Calculated properties

compound & symmetry & functional & formation energy [eV per atom] \\
\hline
ordered In0.75Al0.25As0.5Sb0.5 & P3m1 & mBEEF & -0.27 \\